Computed values

TiMo3Al2C2 [P3m1], +1% uniaxial strain along [0001] / DFT (PBEsol) / mean transverse strain: -0.274 %
Fe6PtNi [P4/mmm], -1.5% uniaxial strain along [110] / DFT (PBEsol) / mean transverse strain: 0.639 %